Relaxed structures from a DFT study of interstitial O near the interface of amorphous Hf0.5Zr0.5O2 on amorphous SiO2

They can include metastable forms and reference structures, such as a clean host or a free molecule. Learned potentials proposed many of the starting structures, and made any amorphous part.

A periodic cell (Hf40O301Si70Zr40, charge -1, net moment 1 μB), relaxed in HSE06:
451
Lattice="11 11 0 -11 11 0 0 0 24.4819" pbc="T T T"
Hf -2.981 7.364 0.106
O -3.948 14.678 0.113
O 7.011 14.669 0.099
Zr -7.637 10.806 0.248
Si 7.972 13.343 0.195
Si -2.963 13.384 0.236
Hf -2.965 18.352 0.244
Zr 3.23 10.742 0.266
O 0.761 8.633 0.456
O 1.22 3.307 0.582
O 1.168 14.281 0.567
O 0.746 19.839 0.576
Hf -6.682 7.617 0.935
Hf 4.316 7.633 0.924
O 7.005 12.214 0.915
O -3.924 12.27 0.973
O -1.71 2.782 1.067
Zr -0.417 4.644 1.138
O -1.654 13.817 1.116
O -4.749 8.027 1.218
Hf -0.234 10.218 1.247
Zr -0.383 15.693 1.238
O -2.308 5.778 1.339
O 6.229 7.997 1.306
O 1.513 11.247 1.336
O -9.283 11.284 1.346
O -1.963 8.706 1.399
Zr -3.681 10.117 1.508
O -2.29 16.753 1.451
Hf -0.131 21.481 1.478
Zr 7.306 10.073 1.588
O -2.022 19.677 1.567
O -7.442 9.332 1.9
O 3.375 9.268 1.904
O 3.934 11.848 1.883
O -6.951 11.937 1.884
O -1.862 11.18 2.02
O 9.023 11.165 2.066
Zr -8.719 13.153 2.095
Zr 2.228 13.156 2.09
O 0.556 5.914 2.335
O 4.194 14.3 2.429
O 0.571 17.005 2.417
O 3.392 6.726 2.473
O -6.815 14.402 2.514
O 3.38 17.733 2.481
Hf 5.654 12.9 2.69
Hf -5.286 13 2.67
O 0.175 1.392 2.922
O -5.06 10.878 2.936
O 7.366 13.936 2.925
Hf -3.217 4.921 2.991
O 0.208 9.052 2.966
O 5.825 10.802 2.95
O -3.547 14.006 3.017
O 0.291 12.764 3.08
O 0.247 20.158 3.067
Hf -1.728 1.926 3.165
O -1.254 4.144 3.184
Hf -1.681 12.94 3.165
Hf -3.098 16.008 3.214
Hf 1.634 7.595 3.303
O -3.374 9.219 3.335
O -1.15 15.178 3.293
O 1.499 3.495 3.425
O -5.137 5.454 3.446
O 1.82 14.74 3.374
Hf 1.681 18.684 3.369
Zr -1.637 8.247 3.494
O 7.605 9.275 3.5
Zr -7.208 10.515 3.533
Zr 3.655 10.473 3.532
Zr 3.829 15.962 3.579
O -5.028 16.525 3.579
Zr -1.614 19.368 3.641
Zr 4.018 5.115 3.662
O -8.39 12.095 3.955
O 2.584 12.1 3.967
O -2.761 6.602 4.06
O -2.625 17.696 4.205
Zr 0.295 4.986 4.385
Zr 0.359 16.107 4.445
O -8.133 8.826 4.496
O 2.679 8.805 4.546
O -2.635 11.618 4.46
O 8.262 11.668 4.501
O 2.153 5.98 4.596
O -0.096 7.093 4.56
O -5.549 12.759 4.611
O 5.429 12.703 4.673
O 2.238 17.06 4.678
O 0.027 18.202 4.672
Zr -4.209 10.215 4.893
Hf 1.179 2.066 5.034
Zr 6.656 10.257 4.962
Hf 1.153 13.093 5.034
O -0.964 2.469 5.199
O 4.647 10.237 5.221
O -6.193 10.252 5.202
O 3.903 3.947 5.331
O -3.483 4.41 5.271
O -1.006 13.442 5.296
O 3.955 14.969 5.337
Zr -4.424 6.312 5.421
O -1.736 8.913 5.429
O -3.403 15.502 5.427
O 4.436 6.397 5.491
O -4.737 8.279 5.465
O 6.133 8.287 5.474
O 0.325 11.269 5.631
O -1.561 20.136 5.575
O -10.638 11.271 5.694
Zr -4.468 17.336 5.716
O 4.587 17.372 5.671
O 1.325 14.969 5.822
O 1.28 3.945 5.864
O -0.904 5.286 6.087
Hf 4.147 8.437 6.172
Hf -6.729 8.461 6.216
Zr 9.315 11.366 6.2
O -0.857 16.336 6.159
Zr -1.722 11.478 6.267
Hf -6.447 13.251 6.304
Hf 4.512 13.29 6.366
Zr -2.151 3.698 6.517
Zr -1.109 7.297 6.477
Hf 2.789 5.24 6.566
O -8.495 12.729 6.633
O 2.505 12.742 6.635
Zr -2.044 14.706 6.625
Hf 2.854 16.281 6.634
Zr -0.944 18.379 6.592
O -3.601 10.783 6.745
O 7.425 10.647 6.829
O -2.914 18.006 6.94
O -3.063 6.62 7.046
Zr 1.004 10.073 7.046
O -7.957 9.882 7.096
O 0.632 8.025 7.213
Zr -9.827 10.329 7.238
O 8.443 12.861 7.236
O 2.932 9.83 7.253
O 0.721 19.355 7.338
O 3.245 7.05 7.533
O -6.016 11.668 7.514
O 4.968 11.653 7.54
O -2.431 12.891 7.489
O -5.01 13.958 7.558
O 6.009 13.969 7.635
O 3.249 18.121 7.556
O -0.959 10.198 7.71
O 5.884 6.04 7.817
O 3.504 3.825 7.943
O 5.108 8.857 7.928
O 1.275 16.635 7.929
O 1.273 5.499 8.024
O -5.835 8.886 7.993
O 10.218 10.69 8.007
O 0.067 14.087 8.033
O 3.488 14.784 7.981
O 0.199 2.91 8.227
Zr 6.822 12.017 8.299
Zr -4.166 12.025 8.423
O -2.164 4.281 8.465
O -5.355 5.839 8.54
O -2.264 15.473 8.502
Zr 2.057 2.389 8.602
O 1.117 11.35 8.611
Zr 1.847 13.257 8.554
Hf -3.216 17.312 8.823
O -1.083 17.854 8.76
Hf -7.06 10.592 8.925
O -9.145 11.379 8.866
Hf -3.276 6.095 9.042
Hf 1.762 7.326 8.962
Hf 4.036 10.423 8.954
Hf 1.743 18.425 8.958
Zr -0.225 15.716 9.134
Zr -0.17 4.616 9.213
O -1.243 6.568 9.152
Hf 4.888 7.396 9.272
Hf -5.82 14.818 9.269
Hf 5.161 14.987 9.299
Hf -6.149 7.583 9.453
O -2.717 10.979 9.547
O 3.199 8.647 9.622
O -7.885 8.811 9.565
O 3.427 12.402 9.569
O -7.103 12.827 9.621
O 6.886 7.839 9.703
Zr -0.721 10.509 9.746
O 6.058 10.546 9.659
O -4.024 7.775 9.82
O 0.485 8.759 9.772
O -5.168 10.757 9.757
O 8.43 12.07 9.784
O 3.475 6.072 9.998
Zr 10.093 10.703 9.986
O -4.385 13.563 10.04
O 0.407 19.902 9.994
O 6 13.247 10.144
O -4.516 16.12 10.068
O 3.317 17.315 10.159
O -4.025 4.597 10.262
O 1.385 14.585 10.312
O 0.783 17.11 10.354
O 1.49 3.561 10.458
O 0.937 6.107 10.503
Hf 8.007 13.891 10.679
O -2.092 17.099 10.679
O 8.991 9.185 10.833
Zr -3.751 9.678 10.816
O -1.176 14.641 10.809
O -1.138 3.71 10.912
O -0.108 11.935 10.922
Zr -0.623 7.495 11.025
O -1.724 9.191 11.016
O 3.973 14.839 11.021
Zr -0.612 18.554 11
O -0.026 0.966 11.112
Zr 6.955 9.416 11.056
Hf -3.126 14.892 11.104
O -6.881 14.827 11.195
O 5.071 8.359 11.307
O -5.928 8.572 11.29
O 3.934 10.691 11.36
O -7.282 10.811 11.411
Hf 2.597 5.146 11.527
Hf 4.188 12.8 11.469
Hf 2.421 16.234 11.557
Hf -6.934 12.813 11.663
Hf 0.24 13.604 11.806
O -2.17 6.485 11.881
Hf 0.264 2.71 11.983
Si 4.164 9.355 12.233
Si -6.851 9.495 12.246
O 7.379 10.88 12.307
O -3.648 10.979 12.267
O 2.358 12.956 12.401
O -3.19 16.482 12.434
O 0.895 18.156 12.415
O 7.922 13.419 12.546
O -8.709 12.987 12.571
O -3.103 13.585 12.563
O 0.469 7.434 12.661
O -3.794 8.209 12.955
O -8.115 8.843 13.035
O 2.879 8.772 13.012
O 5.471 12.621 12.954
O -5.513 12.717 12.957
O 0.824 15.34 13.043
O 7.225 8.046 13.057
Si -3.946 12.316 13.1
O 0.876 4.37 13.186
O 3.423 5.958 13.154
Si 7.022 12.203 13.152
O 3.378 16.901 13.183
O -1.367 18.382 13.201
Si -2.722 7.014 13.286
O 5.241 9.697 13.444
Si -2.869 17.716 13.383
O -5.844 9.841 13.501
O 0.232 12.921 13.727
Si 0.195 18.268 13.84
O 0.164 1.939 13.86
Si 1.76 12.462 13.86
O 1.858 10.887 13.998
Si -9.326 12.455 14.018
Si -4.856 8.717 14.105
O -9.256 10.883 14.125
O -3.407 5.856 14.185
Si 0.024 7.477 14.196
O -1.578 7.722 14.201
Si 6.179 8.638 14.214
O -5.703 7.384 14.43
Si -8.877 9.363 14.363
Si 2.2 9.384 14.364
Si 4.263 6.082 14.505
O -1.519 15.153 14.461
Si 0.102 15.45 14.523
Si 4.287 17.1 14.487
O -1.459 4.212 14.581
O 5.323 7.33 14.573
O 0.723 19.579 14.594
Si 0.146 4.562 14.659
O 7.426 11.938 14.702
O -3.582 12.007 14.653
O -5.949 15.672 14.727
O 5.008 15.661 14.742
O 0.24 17.049 14.849
O 0.859 8.671 14.877
O -3.08 17.225 14.896
O 0.346 6.128 15
O 2.68 13.14 14.98
O -8.338 13.115 15.085
Si -2.751 4.879 15.302
O -3.955 9.412 15.265
O 7.112 9.382 15.314
Si -2.579 15.792 15.513
O 3.26 9.327 15.576
O -7.969 9.264 15.691
Si 7.706 10.841 15.829
Si -3.421 10.878 15.77
O 3.402 6.301 15.876
O 0.626 14.782 15.889
O 7.125 14.86 15.903
O 3.527 17.388 15.914
O 0.641 3.824 16.014
O -3.848 14.89 15.966
Si -5.465 14.944 16.095
Si 5.506 14.902 16.086
O 9.263 10.871 16.33
O 4.854 13.43 16.32
O -6.102 13.472 16.32
O -1.905 10.924 16.365
O -2.216 5.771 16.543
Si -7.624 12.984 16.523
Si 3.304 12.984 16.459
O -1.715 16.14 16.815
O 0.343 1.367 17.014
O 3.038 11.5 17.007
O 0.212 12.408 16.964
Si 3.349 9.933 17.065
O -4.334 11.24 17.05
O -7.8 11.493 17.071
Si -7.732 9.9 17.15
O 6.941 11.22 17.192
Si 0.807 13.909 17.229
Si 0.896 2.891 17.297
Si 4.09 6.174 17.34
Si 4.285 17.221 17.341
O 4.93 15.729 17.372
O -6.062 15.789 17.357
O 2.499 2.888 17.539
O -5.401 7.145 17.535
O 2.411 13.892 17.465
O 5.195 7.314 17.631
O 4.837 9.839 17.581
Si 10.015 11.609 17.578
Si -1.095 11.654 17.56
O -6.27 9.612 17.72
Si -2.064 5.784 18.137
O 2.438 9.072 18.075
O -8.709 9.173 18.211
Si -4.918 10.308 18.208
O -3.506 17.4 18.209
Si 6.185 10.296 18.253
O 9.145 12.767 18.329
Si -2.119 16.638 18.282
O -1.936 12.815 18.358
O 2.979 6.444 18.481
O 3.245 17.649 18.499
O -0.682 6.493 18.574
O 6.991 8.937 18.618
O -3.984 9.052 18.613
O 0.087 14.434 18.596
O 0.186 3.371 18.672
O -2.243 4.296 18.714
Si 6.397 7.434 18.695
O -0.699 10.569 18.692
Si -4.486 7.525 18.807
O 10.357 10.554 18.764
O -0.981 17.625 18.798
O -3.2 6.615 18.865
Si -1.334 3.064 19.158
Si 2.601 7.882 19.166
O -2.322 15.325 19.184
Si 2.582 18.942 19.234
Si -1.354 14.044 19.255
O -5.086 11.234 19.511
O 5.928 11.131 19.596
O 1.203 18.475 19.846
O 1.207 7.703 19.891
Si -0.312 7.221 19.968
Si -0.342 18.245 20.126
O 5.945 7.062 20.205
O -5.215 7.255 20.218
Si -1.162 10.167 20.192
O 3.697 8.334 20.285
O -1.172 8.56 20.291
Si 9.886 10.241 20.29
O -7.476 8.45 20.464
O -2.641 10.717 20.515
O 8.372 10.729 20.536
O -1.041 19.651 20.505
Si -4.058 11.446 20.731
O -1.446 2.867 20.769
Si 6.952 11.439 20.793
O -3.848 13.021 20.95
O 7.111 13.03 20.901
O -1.344 13.7 20.85
O -0.524 6.147 21.169
Si 4.756 7.519 21.211
O -0.133 10.858 21.244
Si -6.372 7.584 21.285
O -0.534 17.192 21.338
O 10.83 11.005 21.361
Si -2.75 2.816 21.732
O 3.957 6.257 21.818
Si -2.678 13.761 21.784
O 3.885 17.254 21.824
O -4.768 10.85 22.039
O -3.303 4.281 22.105
O -3.188 15.248 22.143
O 6.3 10.907 22.156
O 5.428 8.444 22.373
O -5.664 8.432 22.491
O 1.006 1.935 22.724
Si -0.339 6.555 22.732
O 1.032 7.477 22.652
Si 0.395 11.294 22.7
O 0.96 12.833 22.711
Si -10.585 11.412 22.809
O -5.773 15.225 22.822
O 5.136 15.209 22.846
O 1.02 18.602 22.772
O 2.619 4.145 22.915
O 2.549 15.091 22.903
Si -0.327 17.654 22.879
Si 3.911 5.152 23.014
O 1.695 10.25 23.024
Si 3.816 16.138 23.016
Si -4.881 9.704 23.135
O -9.288 10.351 23.078
O 8.471 13.031 23.147
O -1.585 7.415 23.226
Si 6.106 9.69 23.169
O -2.477 12.996 23.209
Si -4.366 4.606 23.291
Si -4.279 15.614 23.295
O -1.573 18.505 23.373
Si 1.588 8.637 23.583
Si 1.912 13.789 23.641
Si 1.983 2.849 23.652
O -4.255 6.138 23.686
O -4.167 17.146 23.69
Si 1.563 19.775 23.703
O -0.195 5.327 23.781
O -3.486 9.341 23.868
O -0.602 10.959 23.892
O -0.151 16.427 23.916
O 3.158 8.589 23.955
O -7.848 8.675 24.03
O 7.465 9.33 23.978
O 10.484 11.157 24.072
O -7.892 12.845 24.249
O 3.026 12.782 24.262
O 3.971 5.943 24.411
O 5.162 10.2 24.392
O -5.691 10.319 24.406
O 3.866 16.945 24.404

A periodic cell (Hf40O301Si70Zr40, charge -2), relaxed in HSE06:
451
Lattice="11 11 0 -11 11 0 0 0 24.4819" pbc="T T T"
O -3.958 14.675 0.113
O 7.027 14.679 0.074
Hf -2.975 7.374 0.163
Zr 3.355 10.796 0.236
Si -3.025 13.334 0.222
Si 8.012 13.385 0.207
Hf -2.953 18.336 0.173
Zr -7.739 10.754 0.272
O 0.756 19.656 0.443
O 1.194 3.324 0.577
O 0.77 8.813 0.579
O 1.248 14.24 0.552
Hf -6.697 7.606 0.92
O -4.018 12.228 0.932
O 7.071 12.256 0.946
Hf 4.326 7.617 0.962
O -1.683 2.831 1.095
O -1.696 13.754 1.08
Zr -0.389 4.698 1.185
O -4.781 8.004 1.244
O 6.259 7.977 1.247
Zr -0.384 15.598 1.173
O -9.465 11.245 1.314
O 1.695 11.295 1.289
Hf -0.224 21.227 1.265
O -2.293 5.81 1.44
Hf -0.149 10.476 1.448
O -2.278 16.741 1.371
O -1.954 19.706 1.445
O -2.015 8.695 1.464
Zr -3.732 10.08 1.536
Zr 7.322 10.108 1.526
O -7.577 9.277 1.882
O 3.487 9.299 1.936
O -7.064 11.858 1.893
O 4.022 11.926 1.887
O -1.999 11.15 2.037
O 9.125 11.175 2.004
Zr -8.779 13.139 2.094
Zr 2.253 13.134 2.111
O 0.591 16.872 2.342
O 0.606 5.968 2.355
O 3.388 6.721 2.502
O -6.829 14.314 2.465
O 3.404 17.708 2.484
O 4.168 14.387 2.55
Hf -5.357 12.91 2.69
Hf 5.675 12.976 2.749
O -5.182 10.801 2.933
O 0.156 12.352 2.905
O -3.628 13.925 2.94
O 0.264 1.703 3.028
O 0.217 9.15 3.031
O 5.885 10.852 2.957
O 7.413 14.007 2.985
Hf -3.177 15.908 3.047
O 0.229 20.063 2.972
Hf -1.697 1.939 3.128
O -1.162 4.188 3.242
Hf -3.104 4.979 3.159
Hf -1.746 12.885 3.178
O -1.237 15.107 3.208
Hf 1.659 7.674 3.329
O 7.601 9.216 3.344
Hf 1.629 18.581 3.332
O 1.747 3.663 3.433
O -3.435 9.218 3.4
O 1.457 14.455 3.414
O -5.019 5.53 3.547
Zr -1.65 8.32 3.502
Zr -7.327 10.453 3.54
Zr 3.747 10.496 3.548
O -5.115 16.421 3.461
Zr 3.883 4.983 3.638
Zr -1.629 19.286 3.562
Zr 4.021 16.103 3.699
O 2.555 12.05 3.947
O -8.434 12.063 3.957
O -2.76 17.62 4.082
O -2.684 6.676 4.238
Zr 0.374 5.073 4.414
O 8.268 11.634 4.394
Zr 0.293 15.986 4.397
O -0.051 7.167 4.548
O -8.253 8.767 4.503
O -2.744 11.619 4.486
O -0.066 18.096 4.549
O 2.747 8.826 4.559
O 2.191 16.956 4.62
O 2.204 6.044 4.675
O -5.579 12.674 4.655
O 5.379 12.747 4.679
Zr -4.336 10.229 4.913
Zr 6.721 10.174 4.896
Hf 1.15 2.087 5.009
Hf 1.127 13.015 5.035
O -0.996 2.454 5.228
O -6.341 10.212 5.237
O 4.728 10.215 5.235
O -1.004 13.397 5.218
O -7.095 14.893 5.344
O 3.865 14.906 5.332
O -3.454 15.393 5.3
O -3.371 4.47 5.381
O 6.168 8.239 5.397
O -1.677 9.047 5.422
O -1.751 19.995 5.449
O -4.817 8.265 5.476
Zr -4.422 17.279 5.457
O 0.268 0.272 5.585
Zr -4.383 6.335 5.608
O 4.545 6.303 5.604
O 4.564 17.308 5.58
O 0.298 11.209 5.652
O 1.247 14.899 5.841
O 1.296 3.946 5.869
O -0.963 16.266 6.02
O -0.816 5.371 6.127
Hf -6.834 8.396 6.196
Hf 4.213 8.395 6.207
Zr 9.224 11.459 6.158
Zr -1.758 11.33 6.254
Hf -6.469 13.204 6.374
Hf 4.474 13.284 6.41
Zr -1.07 7.387 6.451
Zr -1.122 18.268 6.536
Zr -1.991 3.725 6.598
Hf 2.832 5.197 6.641
O -8.555 12.646 6.632
O 2.457 12.687 6.634
Zr -2.125 14.624 6.563
Hf 2.742 16.178 6.607
O 7.346 10.73 6.746
O -3.662 10.679 6.763
O -3.105 17.747 6.982
O -2.954 6.763 7.1
Zr 1.049 10.054 7.067
Zr -10.031 10.248 7.109
O 0.616 19.251 7.088
O 0.67 8.011 7.244
O 8.378 12.923 7.218
O -8.122 9.784 7.282
O 2.987 9.791 7.254
O -2.446 12.787 7.448
O 3.117 18.046 7.4
O 3.246 7.033 7.538
O -4.928 13.917 7.539
O -6.072 11.622 7.588
O 4.938 11.641 7.556
O -0.952 10.116 7.74
O 5.93 13.984 7.673
O 9.934 10.416 7.777
O -5.912 8.725 7.94
O 1.186 16.569 7.888
O 3.536 3.686 7.953
O 5.179 8.759 7.954
O 3.437 14.735 7.982
O 0.023 3.018 8.083
O 1.347 5.455 8.1
O 0.085 14.028 8.156
O -5.209 5.843 8.323
Zr 6.789 12.068 8.303
O 5.761 5.79 8.41
O -2.129 15.445 8.372
Zr 1.868 2.301 8.539
O -2.215 4.285 8.536
Zr -4.201 11.939 8.453
O 1.135 11.285 8.627
Zr 1.845 13.22 8.575
O -1.089 17.895 8.611
O -9.972 11.427 8.726
Hf 1.631 18.463 8.725
Hf -3.233 6.087 9.05
Hf 1.807 7.303 9.012
Hf -7.051 10.406 8.986
Hf 4.048 10.421 8.969
Hf -3.143 17.148 8.975
Hf -5.719 14.887 9.215
Zr -0.22 15.701 9.214
Zr -0.181 4.627 9.268
O -1.209 6.533 9.25
Hf 5.105 15.102 9.343
Hf 4.923 7.429 9.419
Hf -6.065 7.494 9.498
O -7.859 8.554 9.64
O 3.22 8.673 9.648
O 6.081 10.517 9.647
O -2.712 10.986 9.607
O -7.7 12.313 9.568
O 3.411 12.347 9.597
O -5.136 10.444 9.652
O 8.432 12.123 9.726
O 0.511 8.73 9.816
Zr -0.703 10.486 9.759
Zr 10.203 10.739 9.782
O 0.412 19.911 9.758
O -3.982 7.732 9.871
O 6.945 7.684 9.894
O -5.148 13.095 10.022
O 3.765 16.896 10.03
O 3.439 6.161 10.103
O 5.977 13.269 10.141
O -4.051 15.586 10.208
O -4.089 4.65 10.296
O 1.464 14.599 10.345
O 0.977 17.195 10.271
O 1.411 3.519 10.361
O 0.95 6.077 10.569
Hf 7.991 13.92 10.662
O -1.836 16.975 10.706
O 9.072 9.241 10.759
O -1.14 3.687 10.939
Zr -3.704 9.623 10.873
O -0.035 11.916 10.901
O -1.078 14.611 10.944
Zr -0.604 18.572 10.901
Zr 7.059 9.451 11.042
O -6.947 14.771 10.95
Zr -0.575 7.483 11.089
O -1.689 9.181 11.056
O 3.984 14.73 11.123
O -0.124 0.911 11.159
O -5.872 8.431 11.373
O 5.134 8.409 11.408
O -7.149 10.691 11.395
O 3.934 10.675 11.385
Hf -6.755 12.744 11.403
Hf 2.575 5.075 11.522
Hf 4.233 12.75 11.485
Hf 2.543 16.172 11.474
Hf -2.824 15.248 11.68
Hf 0.355 13.553 11.828
Hf 0.298 2.632 11.953
O -2.102 6.474 11.975
Si -6.776 9.406 12.29
Si 4.185 9.387 12.306
O 7.316 10.916 12.307
O -3.706 10.989 12.261
O 0.837 18.315 12.339
O 2.395 12.875 12.45
O -8.591 13.041 12.427
O 7.913 13.438 12.534
O -3.179 13.584 12.639
O 0.506 7.467 12.73
O -3.47 16.728 12.8
O -3.711 8.214 13.03
O -5.588 12.681 12.975
O 5.468 12.657 13.015
O 0.893 15.366 13.036
O 3.443 5.93 13.11
O -8.049 8.763 13.069
O 2.905 8.771 13.081
Si -4.026 12.302 13.132
O 3.432 16.897 13.12
O 0.881 4.345 13.157
O 7.271 8.307 13.19
Si 7.016 12.243 13.169
O -1.381 18.499 13.215
Si -2.656 7.005 13.371
O -5.797 9.795 13.555
O 5.163 9.817 13.565
Si -2.886 17.964 13.579
O 0.246 12.907 13.739
O 0.341 1.888 13.837
Si 0.191 18.423 13.785
Si 1.763 12.423 13.905
Si -9.106 12.511 13.902
O 1.8 10.85 14.093
O -8.928 10.946 14.07
Si -4.807 8.683 14.162
O -3.36 5.847 14.254
Si 0.077 7.44 14.267
O -1.522 7.706 14.306
Si 6.123 8.764 14.294
O -5.647 7.336 14.437
Si -8.8 9.396 14.351
Si 2.228 9.363 14.441
O -1.503 15.394 14.361
Si 4.312 17.077 14.449
Si 4.281 6.117 14.457
O 5.34 7.374 14.525
Si 0.157 15.593 14.479
O 0.725 19.742 14.532
O -1.442 4.144 14.593
Si 0.169 4.496 14.641
O -3.626 11.963 14.675
O 7.438 11.976 14.715
O 5.018 15.633 14.732
O -5.935 15.715 14.698
O 0.338 17.187 14.784
O 0.377 6.054 15.012
O 0.937 8.588 14.994
O 2.671 13.129 15.015
O -8.187 13.232 14.999
O -2.923 17.516 15.129
Si -2.711 4.832 15.337
O -3.937 9.379 15.347
O 7.008 9.468 15.457
Si -2.528 15.971 15.517
O 3.301 9.378 15.648
O -7.97 9.208 15.722
O 3.424 6.361 15.832
Si -3.432 10.869 15.817
Si 7.683 10.914 15.881
O 0.587 14.866 15.853
O 7.128 14.851 15.94
O -3.799 15.041 15.893
O 3.527 17.375 15.861
O 0.669 3.752 15.994
Si 5.505 14.906 16.097
Si -5.415 15.026 16.064
O 9.251 10.913 16.331
O -5.998 13.539 16.327
O -1.917 10.944 16.416
Si -7.524 13.025 16.448
O 4.836 13.445 16.364
Si 3.279 13.02 16.499
O -2.128 5.693 16.578
O -1.654 16.113 16.848
O -7.688 11.51 16.939
O 0.173 12.487 16.947
O 0.401 1.314 17.044
Si -7.712 9.927 17.135
Si 3.345 9.995 17.133
O -4.349 11.242 17.094
O 2.996 11.554 17.091
Si 0.768 13.991 17.2
Si 0.957 2.845 17.284
Si 4.109 6.245 17.298
O 6.951 11.325 17.256
O -6.026 15.87 17.321
Si 4.288 17.255 17.29
O 4.917 15.756 17.364
O 2.563 2.86 17.498
O -5.376 7.153 17.469
O 2.371 13.972 17.45
O 5.206 7.392 17.608
Si 10.046 11.592 17.581
Si -1.109 11.718 17.585
O 4.827 9.929 17.668
O -6.277 9.593 17.753
O 2.426 9.12 18.124
Si -2.021 5.761 18.172
O -8.716 9.277 18.228
Si -4.924 10.288 18.238
O -3.496 17.446 18.168
Si 6.201 10.364 18.293
Si -2.112 16.677 18.28
O 2.996 6.493 18.443
O 9.222 12.756 18.375
O -1.969 12.884 18.354
O 3.252 17.736 18.429
O -0.665 6.508 18.628
O -3.97 9.036 18.608
O 7.004 8.991 18.623
O 0.06 14.498 18.584
O 0.266 3.353 18.664
Si 6.412 7.484 18.673
O 10.331 10.471 18.717
O -2.17 4.287 18.788
O -3.202 6.583 18.834
Si -4.479 7.507 18.762
O -0.675 10.684 18.756
O -0.982 17.69 18.759
Si -1.242 3.055 19.19
Si 2.614 7.904 19.178
O -2.33 15.393 19.219
Si 2.587 19.006 19.201
Si -1.374 14.1 19.259
O -5.116 11.181 19.559
O 5.963 11.18 19.648
O 1.214 18.5 19.798
O 1.242 7.696 19.936
Si -0.289 7.256 20.008
Si -0.322 18.248 20.101
O 5.964 7.087 20.184
O -5.239 7.229 20.155
Si -1.156 10.218 20.237
O 3.719 8.344 20.289
O -1.137 8.608 20.285
Si 9.907 10.215 20.261
O -7.475 8.473 20.45
O -2.659 10.72 20.532
O -1.022 19.636 20.544
O 8.411 10.725 20.565
O -1.342 2.868 20.805
Si -4.076 11.445 20.758
Si 7.009 11.47 20.826
O -1.363 13.716 20.846
O -3.868 13.029 20.909
O 7.203 13.055 20.927
O -0.501 6.216 21.236
Si 4.778 7.523 21.206
Si -6.361 7.595 21.244
O 10.918 11.019 21.239
O -0.519 17.134 21.259
O -0.181 10.876 21.352
Si -2.658 2.842 21.756
O 3.983 6.255 21.814
Si -2.706 13.753 21.769
O 3.897 17.273 21.803
O -3.221 4.308 22.109
O -4.759 10.899 22.101
O -3.211 15.237 22.136
O 6.339 10.943 22.182
O -5.626 8.445 22.424
O 5.437 8.471 22.361
O 0.996 1.893 22.738
Si -10.571 11.359 22.728
O 1 12.871 22.692
O 1.06 18.498 22.654
Si -0.337 6.633 22.798
O 1.027 7.556 22.779
Si 0.412 11.344 22.777
O -5.796 15.207 22.834
O 5.194 15.24 22.784
Si -0.298 17.559 22.811
O 2.609 4.125 22.915
O 2.598 15.106 22.878
Si 3.896 5.149 23.015
O -9.287 10.284 23.021
Si 3.864 16.149 22.984
Si -4.912 9.71 23.149
O 1.718 10.301 23.061
Si 6.16 9.692 23.155
O -2.545 12.963 23.184
O 8.551 13.063 23.174
Si -4.318 4.627 23.27
O -1.595 7.483 23.271
Si -4.298 15.6 23.289
O -1.535 18.418 23.319
Si 1.995 13.786 23.609
Si 1.599 19.674 23.582
Si 1.96 2.835 23.662
O -4.215 6.152 23.686
Si 1.579 8.731 23.702
O -4.185 17.139 23.651
O -0.208 5.393 23.835
O -0.13 16.325 23.84
O -3.535 9.343 23.915
O 7.534 9.312 23.915
O 10.423 11.001 23.903
O -7.833 8.616 23.962
O 3.172 8.642 24.02
O -0.528 11.102 24.035
O 3.15 12.78 24.139
O -7.945 12.817 24.288
O 3.943 5.953 24.404
O 5.295 10.217 24.434
O -5.795 10.264 24.397
O 3.913 16.932 24.386
